compound & symmetry & method & shear modulus G [GPa] & elastic modulus [GPa] \\
\hline
Be3Hf2O7 & P-421m & r²SCAN & 118 & 298 \\